Simulation summary

When the (11-20) surface of ordered SnS0.5Se0.5 [R-3m] (8.3 Å thick film) is calculated with optB86b-vdW, the ionization energy is 4.7 eV.

We ran r2SCAN+rVV10 on the (11-20) surface of indium gallium zinc oxide (InGaZnO4) [R3m] (8.4 Å thick film) and found that its CBM depth below vacuum is 4.4 eV.

We ran revPBE on the (11-20) surface of intermetallic Fe3CoPtNi [P3m1] (7.9 Å thick film) and found that its density of states N(E) averaged over approximately EF ± 0.2 eV is 0.885 states/eV per atom, its spin polarisation near the Fermi level is -57.47 % and its highest spin moment of any atom is 2.873 μB.

When the (1 0 0) surface of ordered Hf0.5Ti0.5O2 [I-4m2] (5.8 Å thick film) is calculated with HSE03, the CBM depth below vacuum is 3.7 eV.